Calculated properties

A Zn_Si center in beta-silicon nitride (charge -1, spin 1/2, about Cs symmetry, nucleus: N with 3 Si at 1.72 to 1.74 Å, 2.77 Å from the atom with the most spin, mean of 2 alike) was studied in r²SCAN on HSE06 geometries (remark: in a test radical the isotropic part was over 25% off the all-electron value), where its a_iso(¹⁴N) equals 1.19 MHz and its ¹⁴N dipolar HFCC A_dip (A∥ = A_iso + 2A_dip) equals 1.31 MHz.